Computed values

[r2SCAN + spin-orbit coupling] HfCuTlSe₃ in Cmcm (remark: The undoped crystal's own electrons and holes change the coefficient by 10 μV/K or more up to 10¹⁸ per cm³ at 600 K and up to 10¹⁹ at 900 K, and the second set's often at heavier doping and lower temperature too. Those values hang on the gap, and on giving electrons and holes the same relaxation time. r2SCAN usually makes a gap too narrow. HSE06 gives these bands a gap of 1.19 eV): intrinsic σ/τ at 600 K = 0.014 ×10¹⁸ per Ω m s, intrinsic σ/τ at 900 K = 0.23 ×10¹⁸ per Ω m s
[r2SCAN + spin-orbit coupling] SnCaBa in Pnma (remark: The undoped crystal's own electrons and holes change the coefficient by 10 μV/K or more up to 10¹⁹ per cm³ at 600 K and up to 10²⁰ at 900 K, and the second set's often at heavier doping and lower temperature too. Those values, of which some even have their sign reversed, hang on the gap, and on giving electrons and holes the same relaxation time. r2SCAN usually makes a gap too narrow. HSE06 gives these bands a gap of 0.57 eV): intrinsic a-axis conductivity per unit relaxation time (σa/τ) at T = 300 K = 0.00020 ×10¹⁸ per Ω m s, intrinsic a-axis conductivity per unit relaxation time (σa/τ) at T = 600 K = 0.043 ×10¹⁸ per Ω m s, intrinsic a-axis conductivity per unit relaxation time (σa/τ) at T = 900 K = 0.32 ×10¹⁸ per Ω m s, conductivity-to-relaxation-time ratio (undoped, b direction, 300 K) = 0.00060 ×10¹⁸ per Ω m s, conductivity-to-relaxation-time ratio (undoped, b direction, 600 K) = 0.14 ×10¹⁸ per Ω m s, conductivity-to-relaxation-time ratio (undoped, b direction, 900 K) = 1.0 ×10¹⁸ per Ω m s
[r2SCAN + spin-orbit coupling] YNbPd2Sn2 in Pmn21 (remark: The undoped crystal's own electrons and holes change the coefficient by 10 μV/K or more up to 10¹⁹ per cm³ at 600 K and up to 10²⁰ at 900 K, and the second set's often at heavier doping and lower temperature too. Those values, of which some even have their sign reversed, hang on the gap, and on giving electrons and holes the same relaxation time. HSE06 gives these bands a gap of 0.54 eV): intrinsic σ/τ at 300 K = 0.00059 ×10¹⁸ per Ω m s, intrinsic σ/τ at 600 K = 0.11 ×10¹⁸ per Ω m s, intrinsic σ/τ at 900 K = 0.85 ×10¹⁸ per Ω m s
[r2SCAN + spin-orbit coupling] In₂AgSbTe₂ in Cmc2₁ (remark: The undoped crystal's own electrons and holes change the coefficient by 10 μV/K or more up to 10¹⁸ per cm³ at 300 K, up to 10¹⁹ at 600 K and up to 10²⁰ at 900 K, and the second set's often at heavier doping and lower temperature too. Those values, of which some even have their sign reversed, hang on the gap, and on giving electrons and holes the same relaxation time. r2SCAN usually makes a gap too narrow. HSE06 gives these bands a gap of 0.35 eV): intrinsic σ/τ at 300 K = 0.047 ×10¹⁸ per Ω m s, intrinsic σ/τ at 600 K = 0.60 ×10¹⁸ per Ω m s, intrinsic σ/τ at 900 K = 1.6 ×10¹⁸ per Ω m s